DFT results

## CsMgAlH6 in Imma, No. 74
DFT-r2SCAN results
mean electron effective mass: 0.73 m_e

## SrAg2Au in Cmcm, No. 63
DFT-r2SCAN results
computed band gap: 0.00 eV

## HfTi2Se in Cmcm, No. 63
DFT-r2SCAN results
states at Fermi level with spin-orbit coupling: 0.57 per eV per atom

## Ag2SnTe2S in Cmc21, No. 36, Sn-119 Mossbauer data
r²SCAN+rVV10 results
isomer shift against CaSnO3 or SnO2 (Sn): 1.90 mm/s
quadrupole splitting (Sn): 1.24 mm/s
field gradient Vzz (Sn): -14.5 ×10²¹ V/m²
field gradient's asymmetry (Sn): 0.46

## Fr2PuCl6 in P-3m1, No. 164
r²SCAN+rVV10 results
magnetisation: 0.16 T

## CuRhSe4 in C2/m, No. 12
DFT-r2SCAN results
permittivity at 633 nm (ε1): -5.1
permittivity at 633 nm (ε2): 25

## YScAg in I4mm, No. 107
DFT-r2SCAN results
states at the Fermi level: 0.72 per eV per atom

## NiAu4Zn5 in P4/mmm
DFT-r2SCAN results
unscreened plasma energy of free electrons: 8.03 eV
least unscreened plasma energy over polarisations: 7.21 eV
lowest plasmon: 11.60 eV
plasmonic quality −ε1/ε2 at 633 nm: 1.0
sunlight absorbed by an opaque piece: 22 %
daylight through a 10 nm film: 32 %

## GdCoOsSi2 in I-4m2, No. 119
DFT-r2SCAN results
field gradient Vzz (Gd): -12.7 ×10²¹ V/m²
field gradient's asymmetry (Gd): 0.00
quadrupole coupling size (Gd): 391 MHz
highest NQR line (Gd): 196 MHz
field gradient Vzz (Co): -1.09 ×10²¹ V/m²
field gradient's asymmetry (Co): 0.02

## Na3Cd2TcO6 in C2/m, No. 12
DFT-r2SCAN results
volume: 12.3 Å³/atom

## ScAuP2 in P4/nmm, No. 129
DFT-r2SCAN results
interband ε2 (0.5 eV): 22
interband ε2 (0.75 eV): 22
interband ε2 (1 eV): 21
interband ε2 (1.25 eV): 20
interband ε2 (1.5 eV): 21
interband ε2 (2 eV): 24

## Rb6I3BrCl2 in C2/m
r²SCAN+rVV10 results
electrons per atom (filled shells, Rb 4p): 6.0
band centre from the valence band top (filled shells, Rb 4p): -9.41 eV
electrons per atom (filled shells, I 5p): 5.7
band centre from the valence band top (filled shells, I 5p): -0.45 eV
electrons per atom (filled shells, Br 4p): 5.8
band centre from the valence band top (filled shells, Br 4p): -1.15 eV